When the reaction SiF2N(CH3)2(a) → SiFN(CH3)2(a) + F(a) on PtSi(011), Si termination, b < a < c axis convention is calculated with optB88-vdW//rev-vdW-DF2 (remark: the same calculation in rev-vdW-DF2 missed its lab check), the intrinsic activation energy of the surface step, from the adsorbed reactant is 1.00 eV. We ran RPBE//rev-vdW-DF2 on the reaction CH3CCH2* → CH2CCH2* + H* on Mo/N-terminated β-Mo2N(001) and found that its intrinsic activation energy of the surface step, from the adsorbed reactant is 0.28 eV. When dissociation of adsorbed CH2NH into CH2N* and H* on Al-terminated Al3Ta(110) is calculated with rev-vdW-DF2 (remark: this method missed its lab check), the intrinsic activation energy of the surface step, from the adsorbed reactant is 1.28 eV and the transition-state energy relative to the gas-phase reactant is -0.30 eV. We ran r2SCAN+rVV10//rev-vdW-DF2 on CCHC(C)O* → CCHCO* + C* on Ru(10-15) (remark: the same calculation in rev-vdW-DF2 missed its lab check) and found that its intrinsic activation energy of the surface step, from the adsorbed reactant is 1.30 eV. When MoO2Cl2* → MoO2Cl* + Cl* on Mo(321) precovered with 10.8 H/nm² (cell cross-section 1.11 nm^2) is calculated with optB88-vdW//rev-vdW-DF2 (remark: the same calculation in rev-vdW-DF2 missed its lab check on clean surfaces' barriers; a pose with a barely broken bond is lower; an adsorbed state may be short-lived; it may split as it lands; the layer rearranges into a higher form than its reference, and a lower one may exist; the top lies below the separated reactants or products), the intrinsic activation energy of the surface step, from the adsorbed reactant is -0.01 eV. We ran RPBE//rev-vdW-DF2 on the surface reaction SiI2_ad → SiI_ad + I_ad on Si-precovered, Si-terminated C54-TiSi2(111) (17.6 Si_ad nm⁻²) (cell cross-section 1.36 nm^2) (remark: the surface itself rearranges; the layer rearranges into a lower form than its reference; the layer has a lower arrangement that the search missed; the search may have missed a lower arrangement of the layer) and found that its intrinsic activation energy of the surface step, from the adsorbed reactant is 0.71 eV and its reverse activation energy relative to the separately adsorbed products is 0.97 eV. When bond cleavage in adsorbed Si3H8 yielding SiH3SiH2SiH2* + H* on the Mo/Si termination of tetragonal MoSi2(110) is calculated with optB88-vdW//rev-vdW-DF2 (remark: the same calculation in rev-vdW-DF2 missed its lab check; an adsorbate has partly split; it probably has a faster way to split), the intrinsic activation energy of the surface step, from the adsorbed reactant is 0.83 eV. We ran optB88-vdW//rev-vdW-DF2 on dissociation of adsorbed Si3H8 into SiH3SiHSiH3* and H* on Si-terminated NbSi2(10-12) (remark: the same calculation in rev-vdW-DF2 missed its lab check; it probably has a faster way to split) and found that its intrinsic activation energy of the surface step, from the adsorbed reactant is 0.23 eV and its transition-state energy relative to the gas-phase reactant is -0.89 eV. When the reaction Ta(N(CH3)2)5(NH2)* → Ta(N(CH3)2)4(NH2)* + N(CH3)2* on N-terminated ε-TaN(10-11) is calculated with optB88-vdW//rev-vdW-DF2 (remark: the same calculation in rev-vdW-DF2 missed its lab check), the intrinsic activation energy of the surface step, from the adsorbed reactant is 0.20 eV. When the reaction AlH3(N(CH3)3)* → AlH2(N(CH3)3)* + H* on Al-terminated γ-TiAl(110) is calculated with rev-vdW-DF2 (remark: this method missed its lab check), the intrinsic activation energy of the surface step, from the adsorbed reactant is 0.22 eV and the transition-state energy relative to the gas-phase reactant is -1.68 eV. We ran rev-vdW-DF2 on the reaction CH3CH(CH3)NCCH3* → CH3C(CH3)NCCH3* + H* on Al-terminated θ-CuAl2(001) (remark: this method missed its lab check) and found that its intrinsic activation energy of the surface step, from the adsorbed reactant is 0.83 eV. We ran RPBE//rev-vdW-DF2 on bond scission in adsorbed SiH2Cl yielding SiH2* + Cl* on the Ni/Si termination of NiSi(010) (Miller indices for b < a < c) and found that its intrinsic activation energy of the surface step, from the adsorbed reactant is 0.11 eV. We ran RPBE//rev-vdW-DF2 on AlH(CH3)Cl(ads) → AlH(CH3)(ads) + Cl(ads) on Al3Sc(111) with mixed Al/Sc termination and found that its intrinsic activation energy of the surface step, from the adsorbed reactant is 0.07 eV and its transition-state energy relative to the gas-phase reactant is -0.95 eV. We ran r2SCAN+rVV10//rev-vdW-DF2 on the reaction CH2NH2* → CH2NH* + H* on Si-terminated ZrSi2(021) (axes c < a < b) (remark: the same calculation in rev-vdW-DF2 missed its lab check) and found that its intrinsic activation energy of the surface step, from the adsorbed reactant is 1.42 eV. When the surface reaction NBN_ads → BN_ads + N_ads on single-crystal Rh(211) is calculated with optB88-vdW//rev-vdW-DF2 (remark: the same calculation in rev-vdW-DF2 missed its lab check; the barrier may be too low, as DFT didn't follow the whole path), the intrinsic activation energy of the surface step, from the adsorbed reactant is 0.66 eV. When CH3CH(CH2)CH3 transfer from Al(CH3CH(CH2)CH3)3Cl* to the Al-terminated RuAl(100) surface to give Al(CH3CH(CH2)CH3)2Cl* and CH3CH(CH2)CH3* is calculated with rev-vdW-DF2 (remark: this method missed its lab check; only an estimate, as no saddle converged), the intrinsic activation energy of the surface step, from the adsorbed reactant is 0.79 eV.